Task: estimate the PBEsol ΔSCF on r2SCAN geometries result for the complex formed by a boron-for-carbon substitution and an aluminum-for-silicon substitution (B$_{C}$–Al$_{Si}$) in 4H-silicon carbide (4H polytype, charge 0, on the C site with 4 Si at 1.89 Å and the Si site with 4 C at 1.89 to 1.90 Å, atom: Al with 3 C at 1.94 Å and 1 B at 2.30 Å, part of the defect) (remark: such values missed their lab check, which had only other elements).
Answer: ΔE$_B$(Al 2p) relative to Al_Si (q = -1) 0.95 eV

Q: What does PBEsol on r2SCAN+rVV10 geometries give for a shorted capacitor of polar (Pca21) Hf0.5Zr0.5O2 (001) between Ta-ended TaN(111) electrodes (8 cation planes thick, ordered alloy, rock-salt TaN strained to fit the film, abrupt single-domain model, polarization counted from cubic fluorite, with 1/2 O added and 1/2 H added for each outermost cation at its top interface, polarized toward the top interface) (remark: not checked against measurements; an electrode reconstructed)?
A: The internal electric field along the film normal (positive along the polarization) is 1.7 MV/cm.

Task: estimate the DFT-r2SCAN result for oxygen vacancy (V_O) close to the interface between amorphous Al$_2$O$_3$ and amorphous SiO$_2$ (0.5 Å into the amorphous SiO2 from interface 1) (remark: one site in one model; a lower state of another sort isn't counted; the same calculation in HSE06 missed its lab check).
Answer: (+2/0) charge transition level above the VBM of amorphous Al$_2$O$_3$ 1.17 eV

Task: estimate the r2SCAN+rVV10 result for Ir on Ge's site in cristobalite-like GeSe2 (I-42d) (remark: the spin is unsure).
Answer: Ir local moment for q = -2 (PAW sphere) 0.30 Bohr magnetons

Q: What does rev-vdW-DF2 give for the band of the symmetric C-H stretch of CH3 bonded to C (2 modes per cell) at the reacting site after the step O-H* + SiMe3(NEt2) → O-SiMe2(NEt2)* + CH4 on amorphous SiO2 with 4.1 OH per nm² (1.5 nm² cell) (remark: one small patch, and a learned potential made the glass; the product may have lower forms)?
A: The mean bond distance of the stretching bonds is 1.102 Å.

Task: estimate the r2SCAN-D4//ωB97X-D3(BJ) result for the gas-phase dissociative ionization e⁻ + Sc(allyl)3 → Sc(allyl)2 + allyl⁺ + 2 e⁻ (remark: not checked against measurements).
Answer: thermodynamic energy threshold E$_{thr}$ at 0 K 11.10 eV

Q: What does PBEsol ΔSCF on r2SCAN+rVV10 geometries give for a Ta atom (bonded to 5 Cl, and to O of the surface) of intact adsorbed TaCl5 on bare, unpassivated (001) surface of the monoclinic polymorph of HfO$_2$ (coverage 0.95 per nm²) (remark: its lab check passed, but had no case like this; the surface is metastable, as it has a lower form; its calibration, in a metal, may not carry over; at best metastable, as a reacted form is lower; less sure for a transition metal in a compound)?
A: The Ta 4f7/2 core ionization energy (relative to the vacuum level of the surface with no adsorbate, calibrated using one experimental peak) is 31.84 eV.

Task: estimate the result of a mean-field microkinetic model on rev-vdW-DF2 (worse than guessing on published processes) for thermal ALD of Cu on Cu(111) from Cu(hfac)(cod), then chd (doses: 10 Pa for 2 s then 100 Pa for 10 s, with 5 s purges, chd: 1,3-cyclohexadiene, cod: 1,5-cyclooctadiene, hfac: hexafluoroacetylacetonate) (remark: this model missed its lab check; the precursor already loosens a ligand as it lands; the model has no sink for the precursor's carbon, so any that stays limits growth; self-limited growth).
Answer: net Cu growth per cycle at 100 °C 2.9 atoms/nm², net Cu growth per cycle at 200 °C 5.2 atoms/nm², net Cu growth per cycle at 300 °C 6.3 atoms/nm² and net Cu growth per cycle at 400 °C 3.0 atoms/nm²